Calculations on the gas-phase dissociative ionization e⁻ + SiMe3(OH) → SiMe2(OH)⁺ + CH3 + 2 e⁻ with PBE0-D3(BJ)//ωB97X-D3(BJ) (remark: not checked against measurements) yield a reaction threshold energy from thermochemistry at 0 K of 10.04 eV.
Calculations on the gas-phase dissociative ionization e⁻ + RuCpMe(CO) → RuMe(CO) + Cp⁺ + 2 e⁻ with PBE0-D3(BJ)//ωB97X-D3(BJ) (remark: not checked against measurements) yield a reaction threshold energy from thermochemistry at 0 K of 11.88 eV.
With CCSD(T)//ωB97X-D3(BJ), we obtain for the gas-phase dissociative ionization e⁻ + MgCl(OEt) → Mg(OEt) + Cl⁺ + 2 e⁻ (remark: not checked against measurements) a reaction threshold energy from thermochemistry at 0 K of 17.70 eV.
With CCSD(T)//ωB97X-D3(BJ), we obtain for the gas-phase dissociative ionization e⁻ + MoH2 → MoH⁺ + H + 2 e⁻ (remark: not checked against measurements) a reaction threshold energy from thermochemistry at 0 K of 10.03 eV.
With ωB97M-V//ωB97X-D3(BJ), we obtain for the gas-phase dissociative electron attachment e⁻ + InMe(OAc) → In(OAc) + CH3⁻ (remark: not checked against measurements) a reaction threshold energy from thermochemistry at 0 K of 0.71 eV.
Calculations on the gas-phase EI fragmentation pathway ZnClI + e⁻ → ZnI + Cl⁺ + 2e⁻ with CCSD(T)//ωB97X-D3(BJ) (remark: not checked against measurements) yield a reaction threshold energy from thermochemistry at 0 K of 17.29 eV.
With r2SCAN-D4//ωB97X-D3(BJ), we obtain for F⁻ production by DEA to gas-phase SiF₃(OSiH₃) with SiF₂(OSiH₃) as the neutral fragment (remark: not checked against measurements) a reaction threshold energy from thermochemistry at 0 K of 3.58 eV.
With ωB97M-V//ωB97X-D3(BJ), we obtain for the gas-phase dissociative ionization e⁻ + GeCl2(NMe2) → GeCl(NMe2)⁺ + Cl + 2 e⁻ (remark: not checked against measurements) a reaction threshold energy from thermochemistry at 0 K of 10.27 eV.
With CCSD(T)//ωB97X-D3(BJ), we obtain for H⁻ production by DEA to gas-phase WHCl₃ with WCl₃ as the neutral fragment (remark: not checked against measurements) a reaction threshold energy from thermochemistry at 0 K of 2.08 eV.
With r2SCAN-D4//ωB97X-D3(BJ), we obtain for electron-impact ion-pair formation from gas-phase Mg(OH) giving Mg⁺ + OH⁻ (remark: not checked against measurements) a reaction threshold energy from thermochemistry at 0 K of 9.00 eV.
With r2SCAN-D4//ωB97X-D3(BJ), we obtain for the gas-phase dissociative electron attachment e⁻ + SnMe(OH)3 → Sn(OH)3 + CH3⁻ (remark: not checked against measurements) a reaction threshold energy from thermochemistry at 0 K of 2.73 eV.
Calculations on the reaction BBr₃(g) + e⁻ → BBr₂⁺(g) + Br⁻(g) + e⁻ with CCSD(T)//ωB97X-D3(BJ) (remark: not checked against measurements) yield a reaction threshold energy from thermochemistry at 0 K of 8.05 eV.
With r2SCAN-D4//ωB97X-D3(BJ), we obtain for the gas-phase ion-pair formation e⁻ + guan → (CH3)2NC(N)NCH(CH3)2⁺ (rearranged) + iPr⁻ + e⁻ (parent molecule: the neutral radical of the N,N'-diisopropyl-2-dimethylamidoguanidinato ligand) (remark: not checked against measurements) a reaction threshold energy from thermochemistry at 0 K of 8.09 eV.
With ωB97M-V//ωB97X-D3(BJ), we obtain for the gas-phase dissociative electron attachment e⁻ + GaMe(iBu) → Ga(iBu) + CH3⁻ (remark: not checked against measurements) a reaction threshold energy from thermochemistry at 0 K of 1.40 eV.
With CCSD(T)//ωB97X-D3(BJ), we obtain for the gas-phase dissociative electron attachment e⁻ + Hf(NH2)2(NMe2) → Hf(NH2)2⁻ + NMe2 (remark: not checked against measurements) a reaction threshold energy from thermochemistry at 0 K of 3.62 eV.
With PBE0-D3(BJ)//ωB97X-D3(BJ), we obtain for F-atom loss on electron ionization of gaseous CF₃CH₂CHF₂ (products: CHF₂CH₂CF₂⁺ + F + 2 e⁻) (parent molecule: 1,1,1,3,3-pentafluoropropane) a reaction threshold energy from thermochemistry at 0 K of 13.23 eV.
With r2SCAN-D4//ωB97X-D3(BJ), we obtain for the gas-phase dissociative ionization e⁻ + Ru(C2Me2)(CO)3 → Ru(C2Me2)(CO)2 + CO⁺ + 2 e⁻ (C2Me2: 2-butyne) (remark: not checked against measurements) a reaction threshold energy from thermochemistry at 0 K of 15.49 eV.
Calculations on the gas-phase ion-pair formation e⁻ + MoF → Mo⁺ + F⁻ + e⁻ with r2SCAN-D4//ωB97X-D3(BJ) (remark: not checked against measurements) yield a reaction threshold energy from thermochemistry at 0 K of 9.01 eV.
Calculations on the gas-phase dissociative ionization e⁻ + SnMe2I2 → SnMeI2⁺ + CH3 + 2 e⁻ with ωB97M-V//ωB97X-D3(BJ) (remark: not checked against measurements) yield a reaction threshold energy from thermochemistry at 0 K of 10.10 eV.
Calculations on the gas-phase dissociative ionization e⁻ + MoOCl(OEt) → MoOCl⁺ + OEt + 2 e⁻ with r2SCAN-D4//ωB97X-D3(BJ) (remark: not checked against measurements; a structure keeps a stray imaginary mode) yield a reaction threshold energy from thermochemistry at 0 K of 12.38 eV.
With CCSD(T)//ωB97X-D3(BJ), we obtain for the gas-phase dissociative ionization e⁻ + GaMe(NMe3) → Ga(NMe3) + CH3⁺ + 2 e⁻ (remark: not checked against measurements) a reaction threshold energy from thermochemistry at 0 K of 12.46 eV.
With r2SCAN-D4//ωB97X-D3(BJ), we obtain for the gas-phase dissociative ionization e⁻ + Si(vinyl)Cl3 → SiCl3⁺ + C2H3 + 2 e⁻ (remark: not checked against measurements) a reaction threshold energy from thermochemistry at 0 K of 11.92 eV.
With PBE0-D3(BJ)//ωB97X-D3(BJ), we obtain for H⁻ production by DEA to gas-phase GeH₃I with GeH₂I as the neutral fragment (remark: not checked against measurements) a reaction threshold energy from thermochemistry at 0 K of 2.71 eV.
Calculations on Br-atom loss on electron ionization of gaseous TeOBr (products: TeO⁺ + Br + 2 e⁻) with B2GP-PLYP-D3(BJ)//ωB97X-D3(BJ) (remark: not checked against measurements) yield a reaction threshold energy from thermochemistry at 0 K of 11.07 eV.
With B2GP-PLYP-D3(BJ)//ωB97X-D3(BJ), we obtain for the gas-phase dissociative electron attachment e⁻ + ZnEt(iPr) → ZnEt⁻ + iPr (remark: not checked against measurements) a reaction threshold energy from thermochemistry at 0 K of 1.82 eV.
Calculations on the reaction AsO₂F(g) + e⁻ → AsO₂⁺(g) + F⁻(g) + e⁻ with ωB97M-V//ωB97X-D3(BJ) (remark: not checked against measurements) yield a reaction threshold energy from thermochemistry at 0 K of 10.96 eV.
Calculations on the gas-phase dissociative electron attachment e⁻ + MgMe(NH2) → Mg(NH2)⁻ + CH3 with PBE0-D3(BJ)//ωB97X-D3(BJ) (remark: not checked against measurements) yield a reaction threshold energy from thermochemistry at 0 K of 1.60 eV.
Calculations on the gas-phase dissociative electron attachment e⁻ + SiMe(OMe)3 → Si(OMe)3 + CH3⁻ with ωB97M-V//ωB97X-D3(BJ) (remark: not checked against measurements) yield a reaction threshold energy from thermochemistry at 0 K of 4.18 eV.
With B2GP-PLYP-D3(BJ)//ωB97X-D3(BJ), we obtain for the gas-phase dissociative ionization e⁻ + SnMe(OH) → SnMe + OH⁺ + 2 e⁻ (remark: not checked against measurements) a reaction threshold energy from thermochemistry at 0 K of 16.86 eV.
With r2SCAN-D4//ωB97X-D3(BJ), we obtain for the gas-phase dissociative electron attachment e⁻ + MoO2Cl(NEtMe) → MoO2Cl⁻ + NEtMe (remark: not checked against measurements; a ground state's spin is unsure) a reaction threshold energy from thermochemistry at 0 K of 1.29 eV.
With PBE0-D3(BJ)//ωB97X-D3(BJ), we obtain for dissociative ionization of gaseous Sb(SH)₃ by electron impact to give Sb(SH)₂ + SH⁺ + 2 e⁻ (remark: not checked against measurements) a reaction threshold energy from thermochemistry at 0 K of 12.90 eV.
Calculations on the gas-phase dissociative electron attachment e⁻ + Fe(C4H6)(CO) → Fe(CO)⁻ + 1,3-C4H6 (ligand: butadiene) with r2SCAN-D4//ωB97X-D3(BJ) (remark: not checked against measurements) yield a reaction threshold energy from thermochemistry at 0 K of 1.73 eV.